Calculated properties

Crystal	Symmetry	System	Method	Remark	Electron affinity χ [eV]
Ga2AlSb3	Cmc21, No. 36	(100) face, 6.5 Å thick film	PBEsol	-	4.4
Ga3SeS2	Cm, No. 8	ultrathin sheet, thickness 1 layer	r2SCAN+D3(BJ)	doubtful	3.4
CsPSSe2	Immm, No. 71	(110) face, 17.0 Å thick film	r2SCAN	-	3.3
potassium chromite (KCrO2)	P63/mmc, No. 194	(11-20) face, 6.1 Å thick film	HSEsol	not the ground state	0.8
K2Na2HgAs2	R-3m	(11-20) surface, 10.6 Å film	MS0	-	2.3
indium(III) phosphide (InP)	-	(100) surface slab, thickness ≈ 14 Å, Sb substituted for the outermost P	HSE06	-	3.6
RhAsTe	-	(001) surface slab, film thickness ~12 Å	PBEsol	-	4.7
YAlCO	P63mc, No. 186	(11-20) face, 6.9 Å thick film	HSE06	-	1.6
half-Heusler NaCdAs	-	(110) face, 9.2 Å thick film	SCAN+rVV10	-	3.3
Al2MoO6	P42/mnm, No. 136	(001) face, 4.3 Å thick film	HSE06	-	3.7
Li2CaBr4	C2/m, No. 12	(110) face, 4.0 Å thick film	HSE06	-	2.3
Y2Sc4Sn3O2	I4/mmm, No. 139	(101) face, 8.5 Å thick film	optB88-vdW	-	2.5
Cu2HfSSe2	C2/m, No. 12	(001) face, 19.9 Å thick film	r2SCAN	-	3.9
Pb2SeTe	I41/amd	(101) surface, 11.2 Å film	HSE06	-	3.5
sodium cyanamide (Na2CN2)	C2/m, No. 12	(010) face, 19.8 Å thick film	HSE06	-	1.1
In5GaP6	C2, No. 5	(100) face, 12.3 Å thick film	PBEsol	-	4.0
CdHgTe2	P21/c, No. 14	ultrathin sheet, 2 layers thick	rVV10	-	4.6
Mg2STe	R3m, No. 160	(11-20) face, 12.8 Å thick film	r2SCAN+D4+SOC	-	3.0
Na3Ca2BiO6	Fddd, No. 70	(001) face, 10.0 Å thick film	r2SCAN	-	2.3
Cd3Hg2SeTe4	Imm2, No. 44	(100) face, 4.6 Å thick film	r2SCAN	-	3.7
GaAl2P2Sb	Cm, No. 8	(010) face, 4.0 Å thick film	optB86b-vdW	-	3.8
titanium dibromide (TiBr2)	C2/m, No. 12	ultrathin sheet, 4 layers thick	rVV10	-	4.3
Tl2Cu2ZrS4	C2/m	(010) surface, 7.4 Å film	vdW-DF3-opt2	-	3.8
Zr2TiS4Se2	Cm	sheet, 1 layer	r2SCAN+D3(BJ)	doubtful	5.4
Na2AuCoO4	Amm2, No. 38	(010) face, 3.6 Å thick film	HSE06	not the ground state	2.2
LaAuO3	P21/m, No. 11	(100) face, 3.8 Å thick film	r2SCAN+rVV10	-	2.2
Hf2SnS5Se	-	Zr substituting for Hf (next to 6 S) in a sheet, 1 in 6	r2SCAN	-	5.5
RaBe2P2	I4/mmm, No. 139	(100) face, 9.4 Å thick film	PBEsol	-	3.8
Al2PAs	Pmn21, No. 31	(100) face, 7.9 Å thick film	LDA	-	4.1
InAlSe2	Cc, No. 9	(010) face, 4.3 Å thick film	HSE06	-	3.2
GaAlB2P4	Cm	(010) surface, 5.2 Å film	HSE06	-	5.4
silver gallium telluride (AgGaTe2)	P21/c, No. 14	(010) face, 4.1 Å thick film	HISS	-	3.3